Calculated properties

Within HISS, Cr substituting for Hf in monoclinic hafnium oxide (spin magnetic moments of 1 and 2 μB in charge states +1 and 0, respectively) (remark: such values missed their lab check) is found to have a vertical photoluminescence energy for electron capture at charge +1 of 4.37 eV.

Interstitial F in monoclinic ZrO2 (space group P21/c) (net spin 2 μB at charge +1 and 1 μB at charge 0, in a metastable form at charge +1) was studied in HISS (remark: the same atoms are lower as another defect; such values missed their lab check), where its vertical photoluminescence energy for electron capture at charge +1 equals 3.96 eV.

Within HISS, P substituting for N in β-silicon nitride (N site surrounded by 3 Si atoms averaging 1.73 Å away, m_tot(q = +2) = 0 μB, m_tot(q = +1) = 1 μB) (remark: one charge is never the lowest (negative U); such values missed their lab check) is found to have a vertical photoluminescence energy for electron capture at charge +2 of 2.27 eV, a vertical excitation energy from the defect level to the CBM, initial charge state +1 of 6.41 eV, an E_em for hole capture at q = +1 (vertical, if radiative) of 0.22 eV and a vertical photoionisation energy for hole release from charge state +2 of 4.36 eV.

Hg substituting for Si in zinc-blende SiGe (space group No. 216) (ordered alloy, total magnetic moment 2 μB for q = 0 and 1 μB for q = -1) was studied in DFT-r2SCAN (remark: the spin is unsure; such energies were too low in their lab check), where its vertical photoluminescence energy for electron capture at charge 0 equals 0.47 eV, its vertical excitation energy from the defect level to the CBM, initial charge state -1 equals 0.56 eV, its E_em for hole capture at q = -1 (vertical, if radiative) equals 0.22 eV and its vertical photoionisation energy for hole release from charge state 0 equals 0.31 eV.

Within DFT-r2SCAN, Mg substituting for Si in α-quartz silica (spin magnetic moments of 1 and 0 μB in charge states +1 and 0, respectively) (remark: it has rearranged away from the named sites; the same atoms are lower as another defect; the spin is unsure; such energies were too low in their lab check) is found to have a vertical photoluminescence energy for electron capture at charge +1 of 5.21 eV and a vertical photoionisation energy for hole release from charge state +1 of 1.40 eV.

Within DFT-HSE06, Nb on a lattice site in alpha-germanium (spin magnetic moments of 1 and 2 μB in charge states 0 and -1, respectively) (remark: such energies were too low in their lab check) is found to have a vertical photoluminescence energy for electron capture at charge 0 of 0.61 eV, a vertical excitation energy from the defect level to the CBM, initial charge state -1 of 0.67 eV, an E_em for hole capture at q = -1 (vertical, if radiative) of 0.12 eV and a vertical photoionisation energy for hole release from charge state 0 of 0.19 eV.

A vacancy of Al in alpha-Al2O3 (space group R-3c) (net spin 3 μB at charge 0 and 2 μB at charge -1) was studied in DFT-r2SCAN (remark: the spin is unsure; such energies were too low in their lab check), where its vertical photoluminescence energy for electron capture at charge 0 equals 5.71 eV, its vertical excitation energy from the defect level to the CBM, initial charge state -1 equals 6.96 eV, its E_em for hole capture at q = -1 (vertical, if radiative) equals 0.19 eV and its vertical photoionisation energy for hole release from charge state 0 equals 1.44 eV.

Within DFT-HSE06, W substituting for Hf in HZO (space group No. 7) (spin magnetic moments of 1 and 2 μB in charge states +1 and 0, respectively) (remark: such energies were too low in their lab check) is found to have a vertical photoluminescence energy for electron capture at charge +1 of 1.23 eV and a vertical excitation energy from the defect level to the CBM, initial charge state 0 of 3.11 eV.

Within HISS, Be on C's site in 4H-SiC (space group P63mc) (on the quasi-cubic site of C, net spin 2 μB at charge 0 and 1 μB at charge -1) (remark: the same atoms are lower as another defect; the spin is unsure; such values missed their lab check) is found to have a vertical photoluminescence energy for electron capture at charge 0 of 1.23 eV, a vertical excitation energy from the defect level to the CBM, initial charge state -1 of 2.18 eV, an E_em for hole capture at q = -1 (vertical, if radiative) of 1.50 eV and a vertical photoionisation energy for hole release from charge state 0 of 2.45 eV.

Within DD-r²SCAN, Cu substituting for In in c-indium oxide (In site surrounded by 6 O atoms averaging 2.18 Å away, m_tot(q = +1) = 3 μB, m_tot(q = 0) = 2 μB) (remark: the spin is unsure; such values missed their lab check) is found to have a vertical photoluminescence energy for electron capture at charge +1 of 1.50 eV.

Within DD-r²SCAN, Zr substituting for La in hexagonal lanthanum oxide (space group No. 164) (spin magnetic moments of 1 and 0 μB in charge states 0 and -1, respectively) (remark: the host also self-traps holes; such values missed their lab check) is found to have an E_em for hole capture at q = -1 (vertical, if radiative) of 4.47 eV.

Within DD-r²SCAN, a complex of Pt on a lattice site and Zn on a lattice site in silicon-I (spin magnetic moments of 0 and 1 μB in charge states 0 and -1, respectively) (remark: such values missed their lab check) is found to have a vertical photoluminescence energy for electron capture at charge 0 of 0.12 eV, a vertical excitation energy from the defect level to the CBM, initial charge state -1 of 0.38 eV, an E_em for hole capture at q = -1 (vertical, if radiative) of 0.76 eV and a vertical photoionisation energy for hole release from charge state 0 of 1.02 eV.

Within DFT-r2SCAN, Ag substituting for Ga in wurtzite gallium nitride (net magnetization 1 μB (q = -1), 0 μB (q = -2), metastable geometry for q = -1) (remark: such energies were too low in their lab check) is found to have a vertical photoluminescence energy for electron capture at charge -1 of 0.42 eV, a vertical excitation energy from the defect level to the CBM, initial charge state -2 of 1.25 eV, an E_em for hole capture at q = -2 (vertical, if radiative) of 1.12 eV and a vertical photoionisation energy for hole release from charge state -1 of 1.94 eV.

Within DFT-HSE06, W substituting for Ga in beta-gallium oxide (Ga site surrounded by 6 O atoms averaging 2.00 Å away, m_tot(q = +2) = 1 μB, m_tot(q = +1) = 2 μB) (remark: the host also self-traps holes; such energies were too low in their lab check) is found to have an E_em for hole capture at q = +1 (vertical, if radiative) of 1.97 eV and a vertical photoionisation energy for hole release from charge state +2 of 4.00 eV.

Within DFT-r2SCAN, a vacant O site in hafnon (hafnium silicate) (spin magnetic moments of 0 and 1 μB in charge states +2 and +1, respectively) (remark: one charge is never the lowest (negative U); such energies were too low in their lab check) is found to have a vertical photoluminescence energy for electron capture at charge +2 of 1.18 eV, a vertical excitation energy from the defect level to the CBM, initial charge state +1 of 5.82 eV, an E_em for hole capture at q = +1 (vertical, if radiative) of 0.18 eV and a vertical photoionisation energy for hole release from charge state +2 of 4.82 eV.

Within DFT-r2SCAN, a vacant In site in zinc-blende indium phosphide (net magnetization 1 μB (q = 0), 2 μB (q = -1), metastable geometry for q = 0) (remark: the same atoms are lower as another defect; may be a broken-symmetry spin state; the spin is unsure; such energies were too low in their lab check) is found to have a vertical photoluminescence energy for electron capture at charge 0 of 0.73 eV and a vertical photoionisation energy for hole release from charge state 0 of 0.30 eV.

Pt substituting for Ga in IGZO (space group No. 10) (cation-ordered structure, total magnetic moment 0 μB for q = +1 and 1 μB for q = 0) was studied in DD-r²SCAN (remark: a lower electronic state was found; such values missed their lab check), where its vertical photoluminescence energy for electron capture at charge +1 equals 1.16 eV, its vertical excitation energy from the defect level to the CBM, initial charge state 0 equals 3.52 eV, its E_em for hole capture at q = 0 (vertical, if radiative) equals 0.56 eV and its vertical photoionisation energy for hole release from charge state +1 equals 2.92 eV.

Within HISS, Ni substituting for Al in wurtzite aluminum nitride (spin magnetic moments of 3 and 2 μB in charge states 0 and -1, respectively) (remark: such values missed their lab check) is found to have a vertical photoluminescence energy for electron capture at charge 0 of 3.52 eV, a vertical excitation energy from the defect level to the CBM, initial charge state -1 of 5.01 eV, an E_em for hole capture at q = -1 (vertical, if radiative) of 1.61 eV and a vertical photoionisation energy for hole release from charge state 0 of 3.10 eV.